According to rev-vdW-DF2, CH2C on (010)-oriented NiSi with a mixed Ni/Si terminating layer (crystal axes chosen so that b < a < c) has a closest C(ads)–Si(surf) contact of 1.89 Å, a closest C(ads)–Ni(surf) contact of 2.15 Å, a d_C–C of the adsorbed species of 1.40 Å and a longest intra-adsorbate C-H bond length of 1.10 Å.
According to HSE06 on r2SCAN geometries, a Ga atom (neighbours O at 1.82, 1.87 and 1.90 Å; nearest metal Ga at 3.11 Å; 1.67 Å from the defect) with the most spin in its sphere at an O vacancy (charge +1; the missing O was bonded to 1 In and 2 Ga; nearest metals Ga at 1.7 Å, In at 2.1 Å, Ga at 2.5 Å, In at 3.1 Å and Ga at 3.6 Å) in non-crystalline In-Ga oxide of metal composition In:Ga = 1:2 (remark: a learned potential made the glass; this form is never the stable one in HSE06) has an atomic s spin population ρ_s in the PAW sphere of 0.072 electrons, a p-orbital spin population in the atom's PAW sphere of 0.088 electrons and a d contribution to the atomic spin moment inside the PAW sphere of 0.009 electrons.
At the rev-vdW-DF2 level, CH2NC* → CH2* + CN* on Ni-terminated δ-Ni2Si(100) (b < a < c) (remark: not checked against measurements) shows an energy of reaction with all species adsorbed separately of -0.30 eV.
At the HSE06 on r2SCAN+rVV10 geometries level, rock salt AlN with Be on 2.08% of the cation sites and O on 2.08% of the anion sites (stress-free, one quasi-random Al47BeN47O cell) (remark: not checked against measurements) shows a valence-band-edge shift from the wurtzite phase, referenced to the anions of 0.88 eV and a conduction band minimum relative to that of the wurtzite phase, anion-aligned of 1.37 eV.